DFT results

With LDA, we obtain for Sn3S2Se4 (P-3m1) (+3% biaxial strain in the (0001) plane) (remark: doubtful: it relaxed to a cell whose proportions differ from the given one's by over 8%; without LO-TO splitting) a highest-frequency Γ mode without LO–TO splitting of 291 cm-1.
Calculations on SnSiGe2 (P3m1) (+3% uniaxial strain along [1-100]) with PBEsol yield a strain energy Es of 7.026 meV atom⁻¹ and a σ_uniaxial (tensile > 0) of 2.933 GPa.